Computed values

At the HSE06 on r2SCAN geometries level, an In atom (bonded to 6 O; 3.08 Å from the defect) at interstitial H (charge +1; as a hydroxyl; nearest metals In at 2.7 Å, In at 2.8 Å, Zn at 2.8 Å, In at 2.9 Å and In at 3.1 Å) in amorphous In-Zn-O with In:Zn = 2:1 (remark: such values missed their lab check, which had only other elements; a learned potential made the glass) shows a ¹¹⁵In quadrupole coupling C_Q (eQV_zz/h) of 217 MHz.